Calculated properties

When a sheet of SnO (+2% biaxial strain in its plane) is calculated with LDA, the electron affinity is 2.92 eV.
We ran PBEsol on a nanosheet of Ge2PBr (isotropic in-plane strain of +2%) and found that its electron affinity is 4.51 eV.
We ran r2SCAN on a nanosheet of MnCl3 and found that its electron affinity is 6.38 eV.
When a sheet of WSTe is calculated with PBE (remark: doubtful), the electron affinity is 3.62 eV.
We ran r2SCAN on a sheet of Bi2InSbS6 (remark: doubtful) and found that its electron affinity is 4.78 eV.
We ran PBE on a sheet of ZrPtS3Se (remark: doubtful) and found that its electron affinity is 5.25 eV.
We ran PBE on a nanosheet of HfS2 (using the TiS2 cell parameters) and found that its electron affinity is 5.40 eV.
We ran PW91 on a sheet of GeSe (+1.6% biaxial strain in its plane) and found that its electron affinity is 3.56 eV.
When a nanosheet of Hf2TiSnS8 (isotropic in-plane strain of +3.2%) is calculated with r2SCAN, the electron affinity is 5.79 eV.
We ran HSE06@PBE on a nanosheet of Sb2S3 (isotropic in-plane strain of +0.8%) and found that its electron affinity is 4.26 eV.
When a nanosheet of ordered Sn0.5Ge0.5O is calculated with rev-vdW-DF2, the electron affinity is 4.04 eV.
We ran HSE06 on a nanosheet of MoS2 (isotropic in-plane strain of +1%) and found that its electron affinity is 4.25 eV.
When a sheet of BiSbSe3 (+1.2% biaxial strain in its plane) is calculated with r2SCAN (remark: doubtful), the electron affinity is 5.21 eV.
When a nanosheet of Cu2WS4 (isotropic in-plane strain of +1%) is calculated with rev-vdW-DF2, the electron affinity is 4.21 eV.
We ran HSE06@PBE on a nanosheet of GaSbSeTe2 (remark: doubtful) and found that its electron affinity is 4.84 eV.
We ran LDA on a nanosheet of ordered ZrS1.25Se0.75 (isotropic in-plane strain of +3.2%) and found that its electron affinity is 5.40 eV.